First-principles data

atomic H adsorbed on Ru(0001) precovered with 7.5 H per nm², 1.59 nm² cell by rev-vdW-DF2 (remark: this method missed its lab check on clean surfaces) -> ΔE_f (vs. H2(g)) -0.56 eV